PbSi6CGe6 (R3m) by MACE-MPA-0 (machine-learned potential) -> lowest optical phonon frequency at Γ (imaginary shown as negative) 29.46 1/cm
rhombohedral Mn2MoN (R-3m, rhombohedral) by LDA (remark: not the ground state) -> net magnetization 0.58 μB per atom
Ba4TiRuO8 (Cmmm), -1.5% uniaxial strain along [010] by PBEsol+DMFT -> largest long-lived d-shell local moment in the paramagnetic state 1.628 Bohr magnetons, largest instantaneous d-electron local moment 2.007 Bohr magnetons
rhombohedral Cr6AgSe8 (R-3, rhombohedral) by PBEsol+DMFT -> largest long-lived d-shell local moment in the paramagnetic state 0.384 Bohr magnetons, largest instantaneous d-electron local moment 1.983 Bohr magnetons, mass enhancement m*/m 1.381
triclinic FeCo3Pd (P-1, triclinic), ordered P-1 structure with 62% unlike-atom pairs by HSE06 -> density of states within about 0.4 eV of the Fermi energy 0.307 states/eV per atom, near-E_F spin polarization -34.17 %, maximum spin magnetic moment on a single atom 3.296 Bohr magnetons
tetragonal Na5CuN2 (I4/mmm, tetragonal) by vdW-DF3-opt1 -> density of states within about 0.2 eV of the Fermi energy 0.411 states/eV per atom
monoclinic La4SnPbO10 (P2/m, monoclinic), under uniaxial strain of +4.5% in the [010] direction by r²SCAN+rVV10 -> hole conductivity effective mass (directional harmonic mean) 1.918 m_0, strain energy 18.71 meV/atom, uniaxial normal stress (compression negative) 9.598 GPa
cubic FeAg3 (Pm-3m, cubic) by PET-OMat-S (machine-learned potential) (remark: not the ground state) -> atomic volume 16.7 Å^3/atom
FeCu2 (Fmmm) by EAM (force field) (remark: not the ground state) -> atomic volume 11.9 Å^3/atom
NaCl3 (R-3m) by vdW-DF-cx -> atomic volume 29.4 Å^3/atom
Au8Li (I4/mmm), on the lattice of Pt8Li by PBEsol -> density of states within about 0.2 eV of the Fermi energy 0.237 states/eV per atom, isotropic shear modulus μ (Hill approximation) 53.78 GPa, Young's modulus (Voigt–Reuss–Hill average) 152.2 GPa, elastic constant C11 411.3 GPa, elastic constant C12 215.4 GPa, elastic constant C13 274.3 GPa
tetragonal Sr2Mn2OSe2F2 (I4/mmm, tetragonal), alternating spin-up and spin-down (101) planes by HSE06 -> computed direct gap E_g,dir 2.922 eV, maximum spin magnetic moment on a single atom 4.433 Bohr magnetons
trigonal Ag2CoAl3 (P3m1, trigonal) by WC -> near-E_F spin polarization -37.08 %, maximum spin magnetic moment on a single atom 0.982 Bohr magnetons
monoclinic K2Li2HfS4 (C2/m, monoclinic), sheared by +3.38% between the [010] and [001] axes by r²SCAN+rVV10+SOC -> computed direct gap E_g,dir 1.857 eV
hexagonal NaPuCO5 (P63/mmc, hexagonal), +3.6% (11-20) biaxial strain, out-of-plane dimension fixed by r²SCAN -> net magnetization 0.38 μB per atom
tetragonal YCu2GeP (I4mm, tetragonal) by LDA -> density of states within about 0.2 eV of the Fermi energy 0.465 states/eV per atom